formula  space group  case  functional  remark  result
WGe2  I4/mmm  at 300 K  r²SCAN  metallic, and in good metals electrons carry most of the heat; the lattice part leaves out scattering by electrons, so may be too high  κe (Wiedemann–Franz, 300 K) 27 W/m-K; lattice thermal conductivity (κl) along [100] 16 W/m-K; κ_lat (b axis) 16 W/m-K; κL,c 18 W/m-K
orthorhombic Ba2BiMgSb  Cmc2_1, no. 36  -  r²SCAN+rVV10 and r²SCAN  signs depend on the cell's orientation  e15 -0.05 C/m²; e24 -0.24 C/m²; e31 -0.02 C/m²; e32 -0.34 C/m²; e33 0.54 C/m²
Cu2InAlTe4  I-42m  -  r²SCAN+rVV10 and r²SCAN  -  ν of the strongest IR band 289 cm-1; highest infrared intensity among the vibrational modes 530 km/mol; infrared intensity sum 1149 km/mol; highest infrared-active longitudinal optical mode frequency 339 cm-1
monoclinic O8Pb2TeU  P2_1/c, no. 14  -  r²SCAN  -  per-axis rms displacement of Pb atoms from equilibrium at 0 K 0.036 Å; per-axis rms displacement of U atoms from equilibrium at 0 K 0.026 Å; per-axis rms displacement of Te atoms from equilibrium at 0 K 0.029 Å; per-axis rms displacement of O atoms from equilibrium at 0 K 0.060 Å
monoclinic HgMg2Te3  Cc, no. 9  -  r²SCAN + spin-orbit coupling  -  thermoelectric power of the undoped crystal along its lowest-resistivity direction at 900 K -513 μV K⁻¹; intrinsic S at T = 900 K along the principal axis with the second-largest σ -406 μV K⁻¹; zero-doping Seebeck coefficient at 900 K in the third most conductive principal direction -478 μV K⁻¹
cubic ordered ZnTe0.25Se0.75  P-43m, no. 215  mobile electrons  HSE06 + spin-orbit coupling  -  300 K Seebeck coefficient when doped to 1e+18 carriers per cubic centimeter -246 μV K⁻¹; 300 K Seebeck coefficient when doped to 1e+19 carriers per cubic centimeter -89 μV K⁻¹; 300 K Seebeck coefficient when doped to 1e+20 carriers per cubic centimeter -24 μV K⁻¹
triclinic AgIn3Se5  P1, no. 1  mobile electrons  r²SCAN + spin-orbit coupling  -  300 K Seebeck coefficient when doped to 1e+18 carriers per cubic centimeter -228 μV K⁻¹; 300 K Seebeck coefficient when doped to 1e+19 carriers per cubic centimeter -81 μV K⁻¹; 300 K Seebeck coefficient when doped to 1e+20 carriers per cubic centimeter -24 μV K⁻¹
tetragonal ordered Mg0.2Hg0.8S  I-4m2, no. 119  -  r²SCAN+rVV10 and r²SCAN  -  ⟨ε∞⟩ 8.32
triclinic O12Y4Zr3  P-1, no. 2  -  r²SCAN  -  pressure coefficient of the highest-frequency mode 4.1 cm-1/GPa; Grüneisen parameter of the highest-frequency mode 0.97; minimum mode Grüneisen parameter γ_min (ω ≥ 50 cm-1) -2.6; modulus of volume elasticity 167 GPa
scheelite SrWO4  I41/a  -  r²SCAN  -  % change in a per 1% change in cell volume 0.28; linear strain along c (%) per 1% increase in volume 0.43
K2NiAs2  Cmcm  -  HSE06 + spin-orbit coupling  -  relaxation-time-normalized electrical conductivity of the undoped crystal at 900 K 0.0048 ×10¹⁸ per Ω m s
monoclinic As3O9Sc  Cc, no. 9  -  r²SCAN  -  maximum thickness-shear electromechanical coupling coefficient k² 1.6 %; highest transverse thin-film piezoelectric coefficient e31,f 0.22 C/m²; maximum energy harvesting figure of merit 0.67 GPa
hexagonal LuO3Sc  P6_3cm, no. 185  -  r²SCAN  -  highest phonon frequency ω_max 712 cm-1; DOS-weighted average phonon frequency ωav 342 cm-1; equivalent Debye temperature for the first phonon frequency moment 657 K; width of the largest phonon bandgap 0 cm-1; ZPE 63.7 meV per atom; isochoric specific heat capacity (298 K) 0.363 J/(g K)
triclinic P4S13V2  P-1, no. 2  -  r²SCAN+rVV10  -  square root of the a-axis mean-square displacement of V at 298 K 0.116 Å; RMS atomic displacement (V, b axis, 298 K) 0.109 Å; root mean square atomic displacement (V, ∥ c, 298 K) 0.109 Å; square root of the a-axis mean-square displacement of P at 298 K 0.124 Å; RMS atomic displacement (P, b axis, 298 K) 0.107 Å; root mean square atomic displacement (P, ∥ c, 298 K) 0.117 Å
Mn2Ga2Se5  P-3m1  at 600 K  r²SCAN+rVV10  -  κL 1.5 W/m-K; lattice contribution to thermal conductivity in the isotopically pure limit 1.5 W/m-K; κ_lat (grain size 100 nm) 1.2 W/m-K; phonon thermal diffusivity 0.81 mm²/s; constant-volume heat capacity 1.79 MJ/(m³ K); heat-capacity-weighted anharmonic phonon linewidth as a percentage of frequency 7.7
β-GeTe  -  mobile electrons  HSE06 + spin-orbit coupling  -  900 K Seebeck coefficient when doped to 1e+18 carriers per cubic centimeter 66 μV K⁻¹; 900 K Seebeck coefficient when doped to 1e+19 carriers per cubic centimeter -95 μV K⁻¹; 900 K Seebeck coefficient when doped to 1e+20 carriers per cubic centimeter -284 μV K⁻¹; 900 K Seebeck coefficient when doped to 1e+21 carriers per cubic centimeter -157 μV K⁻¹